Si monomer on Rh(111) / transition-state theory on r2SCAN+rVV10 with PBEsol's prefactor (remark: this method missed its lab check on barriers; the slab's magnetism may be an artefact) / Γ_hop per path in the easiest direction at 25 °C 9.2e+06 s⁻¹ / Γ_hop per path in the easiest direction at 100 °C 1.3e+08 s⁻¹ / Γ_hop per path in the easiest direction at 250 °C 2.7e+09 s⁻¹ / Γ_hop per path in the easiest direction at 400 °C 1.5e+10 s⁻¹
lone osmium adatom on otherwise adsorbate-free β-Si3N4(0001) / transition-state theory on r2SCAN+rVV10 (remark: this method missed its lab check on barriers; the surface is metastable, as it has a lower form) / Γ_hop per path in the easiest direction at 25 °C 9.9e-38 s⁻¹ / Γ_hop per path in the easiest direction at 100 °C 9.6e-28 s⁻¹ / Γ_hop per path in the easiest direction at 250 °C 2.3e-16 s⁻¹ / Γ_hop per path in the easiest direction at 400 °C 4.8e-10 s⁻¹